Calculated properties

Calculations on Cu2SiS3 [Cmc21] (-3% biaxial strain in the (001) plane) with r²SCAN (remark: without LO-TO splitting) yield a highest zone-center phonon of 581 cm-1. Calculations on SrPdF6 [Fm-3m] with r²SCAN (remark: without LO-TO splitting) yield a highest zone-center phonon of 620 cm-1. Calculations on sudovikovite (PtSe2) (+0.75% shear strain between [11-20] and [0001]) with optB88-vdW (remark: without LO-TO splitting) yield a highest zone-center phonon of 216 cm-1. Calculations on ZrPd [Cmcm] with PET-OMAD-S (machine-learned potential) (remark: without LO-TO splitting) yield a highest zone-center phonon of 185 cm-1. Calculations on hcp Ti (+0.5% uniaxial strain along [11-20]) with LDA (remark: without LO-TO splitting) yield a highest zone-center phonon of 210 cm-1. With HSE06, we obtain for HfZrLi2 [P4mm] (on the lattice of HfZrAg2) (remark: without LO-TO splitting) a highest zone-center phonon of 408 cm-1. Calculations on Hg5Se4Te [R3m] with SevenNet-0 (machine-learned potential) (remark: without LO-TO splitting) yield a highest zone-center phonon of 158 cm-1. Calculations on GaAlN2 [R-3m] (at 3 GPa) with r²SCAN (remark: without LO-TO splitting) yield a highest zone-center phonon of 795 cm-1. With SevenNet-l3i5 (machine-learned potential), we obtain for Mo2Al [P-3m1] (remark: without LO-TO splitting) a highest zone-center phonon of 274 cm-1. Calculations on Li3NbO4 [I4/mmm] (+0.75% biaxial strain in the (110) plane) with r²SCAN (remark: without LO-TO splitting) yield a highest zone-center phonon of 695 cm-1. Calculations on Co2Sn3 [P-3m1] with HISS (remark: without LO-TO splitting) yield a highest zone-center phonon of 245 cm-1. With r²SCAN, we obtain for Cd8S6SeTe [R3m] (-1% uniaxial strain along [0001]) (remark: without LO-TO splitting) a highest zone-center phonon of 293 cm-1.